1. α-cristobalite SiO2(101) slab bearing 4.9 single silanols (≡Si-OH) per square nanometer of surface, band of the antisymmetric C-H stretch of CH3 bonded to Si (6 modes per cell) at the reacting site before the step O-SiMe3* + HfCl4 → O-HfCl3* + SiMe3Cl (earlier: SiMe3(NMe2) binds at O-H and loses NMe2 as HNMe2), 1.6 nm² cell: PBEsol (remark: not checked against measurements; rough, from few k-points) IR intensity per cell summed over both in-plane directions 15 km/mol
2. a free-standing (111) film of 5 cation layers cut from cubic (Fm-3m) HfO2, with 1 HF taken up on each face per 44 Å² cell: r2SCAN+rVV10 (remark: not checked against measurements; the film left that phase as it relaxed, and what it became depends on the search) excess stress per surface in the direction of the 7.13 Å cell edge (positive values tensile) 2.86 N/m, surface excess stress per side of the slab, at right angles to the 7.13 Å cell axis (negative if compressive) 1.37 N/m, magnitude of the excess shear stress per face along the 7.13 Å cell edge 0.39 N/m
3. 2H-aluminum nitride, Hf_Al–Li_Al, charge +1, spin 1, about Cs symmetry, nucleus: Li with 4 N at 1.93 to 2.14 Å, part of the defect, 2.14 Å from the atom with the most spin: HSE06 ⁷Li A-tensor eigenvalue with the smallest absolute value 2.64 MHz, intermediate-magnitude principal component of the ⁷Li HFC tensor 6.62 MHz, ⁷Li principal hyperfine coupling constant of largest magnitude 10.6 MHz